Calculated properties

According to r2SCAN+rVV10, KTlTcBr$_{6}$ (space group P-31c, trigonal) has an average partial charge on potassium by Bader partitioning of 0.85 e, an average partial charge on thallium by Bader partitioning of 0.73 e, an average partial charge on technetium by Bader partitioning of 1.44 e and an average partial charge on bromine by Bader partitioning of -0.50 e.

At the r2SCAN meta-GGA level, Y4Rh2Ga (space group R-3m) shows an average partial charge on yttrium by Bader partitioning of 1.51 e, an average partial charge on rhodium by Bader partitioning of -2.37 e and an average partial charge on gallium by Bader partitioning of -1.28 e.

According to r2SCAN meta-GGA, Y$_{4}$Ni$_{2}$C$_{5}$ (space group Pmm2, orthorhombic) has an average partial charge on yttrium by Bader partitioning of 1.78 e, an average partial charge on nickel by Bader partitioning of -0.29 e and an average partial charge on carbon by Bader partitioning of -1.31 e.

According to r2SCAN+U, Na$_{2}$Mn$_{2}$Fe(PO$_{4}$)$_{3}$ (space group C2, monoclinic) has an average partial charge on sodium by Bader partitioning of 0.90 e, an average partial charge on manganese by Bader partitioning of 1.61 e, an average partial charge on iron by Bader partitioning of 2.01 e, an average partial charge on phosphorus by Bader partitioning of 3.87 e and an average partial charge on oxygen by Bader partitioning of -1.55 e.

According to r2SCAN meta-GGA, BiOs$_{2}$O$_{6}$ (space group C2/c, monoclinic) has an average partial charge on bismuth by Bader partitioning of 1.99 e, an average partial charge on osmium by Bader partitioning of 2.16 e and an average partial charge on oxygen by Bader partitioning of -1.05 e.

According to r2SCAN meta-GGA, Cu$_{3}$AsS$_{3}$ (space group C2/c, monoclinic) has an average partial charge on copper by Bader partitioning of 0.50 e, an average partial charge on arsenic by Bader partitioning of 0.72 e and an average partial charge on sulfur by Bader partitioning of -0.74 e.

According to r2SCAN+rVV10, KTl2In3Br6 (space group C2/m) has an average partial charge on potassium by Bader partitioning of 0.83 e, an average partial charge on thallium by Bader partitioning of 0.66 e, an average partial charge on indium by Bader partitioning of 0.72 e and an average partial charge on bromine by Bader partitioning of -0.72 e.

According to r2SCAN+rVV10, NH$_{4}$Sn(C$_{2}$O$_{4}$)F (space group P2$_{1}$/c, monoclinic) has an average partial charge on nitrogen by Bader partitioning of -1.19 e, an average partial charge on hydrogen by Bader partitioning of 0.51 e, an average partial charge on tin by Bader partitioning of 1.52 e, an average partial charge on carbon by Bader partitioning of 1.73 e, an average partial charge on oxygen by Bader partitioning of -1.26 e and an average partial charge on fluorine by Bader partitioning of -0.79 e.

According to r2SCAN meta-GGA, Ni$_{9}$RuGa$_{2}$ (space group P4/mmm, tetragonal) has an average partial charge on nickel by Bader partitioning of -0.09 e, an average partial charge on ruthenium by Bader partitioning of -0.03 e and an average partial charge on gallium by Bader partitioning of 0.43 e.

At the r2SCAN meta-GGA level, SrCdGe (space group Pnma, orthorhombic) shows an average partial charge on strontium by Bader partitioning of 1.35 e, an average partial charge on cadmium by Bader partitioning of -0.08 e and an average partial charge on germanium by Bader partitioning of -1.27 e.

According to r2SCAN+rVV10, CH$_{4}$CsN$_{3}$ (space group Pnma, orthorhombic) has an average partial charge on cesium by Bader partitioning of 0.84 e, an average partial charge on carbon by Bader partitioning of 1.58 e, an average partial charge on nitrogen by Bader partitioning of -1.35 e and an average partial charge on hydrogen by Bader partitioning of 0.40 e.

At the r2SCAN meta-GGA level, MgZnGa2 (space group Pnma) shows an average partial charge on magnesium by Bader partitioning of 1.56 e, an average partial charge on zinc by Bader partitioning of -0.31 e and an average partial charge on gallium by Bader partitioning of -0.63 e.

According to r2SCAN+U, BaGaUO$_{5}$ (space group C2/c, monoclinic) has an average partial charge on barium by Bader partitioning of 1.63 e, an average partial charge on gallium by Bader partitioning of 1.92 e, an average partial charge on uranium by Bader partitioning of 2.86 e and an average partial charge on oxygen by Bader partitioning of -1.28 e.

At the r2SCAN meta-GGA level, BaEuAu$_{2}$ (space group Pmn2$_{1}$, orthorhombic) shows an average partial charge on barium by Bader partitioning of 1.19 e, an average partial charge on europium by Bader partitioning of 1.28 e and an average partial charge on gold by Bader partitioning of -1.24 e.

At the r2SCAN+rVV10 level, C$_{7}$H$_{4}$NO$_{4}$Rh (space group P2$_{1}$/c, monoclinic) shows an average partial charge on nitrogen by Bader partitioning of -0.78 e, an average partial charge on hydrogen by Bader partitioning of 0.12 e, an average partial charge on rhodium by Bader partitioning of 0.79 e, an average partial charge on carbon by Bader partitioning of 0.54 e and an average partial charge on oxygen by Bader partitioning of -1.06 e.

According to r2SCAN meta-GGA, ordered Ba$_{0.5}$Sr$_{0.5}$Cu$_{5}$ (space group Pmmm, orthorhombic) has an average partial charge on barium by Bader partitioning of 1.16 e, an average partial charge on strontium by Bader partitioning of 1.34 e and an average partial charge on copper by Bader partitioning of -0.25 e.

At the r2SCAN+rVV10 level, La$_{3}$CBi (space group Pnma, orthorhombic) shows an average partial charge on lanthanum by Bader partitioning of 1.24 e, an average partial charge on carbon by Bader partitioning of -2.02 e and an average partial charge on bismuth by Bader partitioning of -1.69 e.

At the r2SCAN+U level, KUCl$_{4}$ (space group C2/c, monoclinic) shows an average partial charge on potassium by Bader partitioning of 0.88 e, an average partial charge on uranium by Bader partitioning of 2.06 e and an average partial charge on chlorine by Bader partitioning of -0.73 e.

At the r2SCAN meta-GGA level, SrGaS3 (space group P-1) shows an average partial charge on strontium by Bader partitioning of 1.58 e, an average partial charge on gallium by Bader partitioning of 1.32 e and an average partial charge on sulfur by Bader partitioning of -0.97 e.

At the r2SCAN meta-GGA level, NaGd(SeO$_{4}$)$_{2}$ (space group P-1, triclinic) shows an average partial charge on sodium by Bader partitioning of 0.91 e, an average partial charge on gadolinium by Bader partitioning of 2.31 e, an average partial charge on selenium by Bader partitioning of 2.99 e and an average partial charge on oxygen by Bader partitioning of -1.15 e.

At the r2SCAN+rVV10 level, C42H30N2O2 (space group P-1) shows an average partial charge on carbon by Bader partitioning of 0.01 e, an average partial charge on hydrogen by Bader partitioning of 0.10 e, an average partial charge on oxygen by Bader partitioning of -1.14 e and an average partial charge on nitrogen by Bader partitioning of -0.55 e.

At the r2SCAN meta-GGA level, Re$_{3}$HS$_{4}$ (space group C2/m, monoclinic) shows an average partial charge on rhenium by Bader partitioning of 0.98 e, an average partial charge on hydrogen by Bader partitioning of -0.39 e and an average partial charge on sulfur by Bader partitioning of -0.63 e.

At the r2SCAN meta-GGA level, MgAg$_{2}$Ga$_{3}$ (space group Pmc2$_{1}$, orthorhombic) shows an average partial charge on magnesium by Bader partitioning of 1.56 e, an average partial charge on silver by Bader partitioning of -0.41 e and an average partial charge on gallium by Bader partitioning of -0.25 e.

At the r2SCAN meta-GGA level, Mg$_{3}$CoPt$_{12}$ (space group P4/mmm, tetragonal) shows an average partial charge on magnesium by Bader partitioning of 1.66 e, an average partial charge on cobalt by Bader partitioning of 0.79 e and an average partial charge on platinum by Bader partitioning of -0.48 e.

According to r2SCAN+U, Rb$_{2}$PuTa$_{2}$O$_{7}$ (space group I4/mmm, tetragonal) has an average partial charge on rubidium by Bader partitioning of 0.85 e, an average partial charge on plutonium by Bader partitioning of 1.93 e, an average partial charge on tantalum by Bader partitioning of 2.87 e and an average partial charge on oxygen by Bader partitioning of -1.34 e.

According to r2SCAN meta-GGA, LiNi$_{4}$Al$_{3}$ (space group P4/mmm, tetragonal) has an average partial charge on lithium by Bader partitioning of 0.83 e, an average partial charge on nickel by Bader partitioning of -1.63 e and an average partial charge on aluminum by Bader partitioning of 1.89 e.

At the r2SCAN+rVV10 level, Sr$_{4}$Sb$_{2}$O (space group P2$_{1}$/m, monoclinic) shows an average partial charge on strontium by Bader partitioning of 1.40 e, an average partial charge on antimony by Bader partitioning of -2.06 e and an average partial charge on oxygen by Bader partitioning of -1.49 e.

According to r2SCAN meta-GGA, TiCr$_{2}$B$_{4}$ (space group Immm, orthorhombic) has an average partial charge on titanium by Bader partitioning of 1.54 e, an average partial charge on chromium by Bader partitioning of 0.88 e and an average partial charge on boron by Bader partitioning of -0.82 e.

At the r2SCAN meta-GGA level, Nb$_{6}$PtCu (space group Pm-3, cubic) shows an average partial charge on niobium by Bader partitioning of 0.52 e, an average partial charge on platinum by Bader partitioning of -2.10 e and an average partial charge on copper by Bader partitioning of -0.99 e.

According to r2SCAN meta-GGA, CoIr$_{3}$ (space group P4/mmm, tetragonal) has an average partial charge on cobalt by Bader partitioning of 0.45 e and an average partial charge on iridium by Bader partitioning of -0.15 e.

At the r2SCAN meta-GGA level, NbCuIn$_{2}$ (space group P4/mmm, tetragonal) shows an average partial charge on niobium by Bader partitioning of 0.68 e, an average partial charge on copper by Bader partitioning of -0.40 e and an average partial charge on indium by Bader partitioning of -0.14 e.

At the r2SCAN meta-GGA level, Nb$_{2}$Se$_{3}$ (space group P2$_{1}$/m, monoclinic) shows an average partial charge on niobium by Bader partitioning of 1.34 e and an average partial charge on selenium by Bader partitioning of -0.89 e.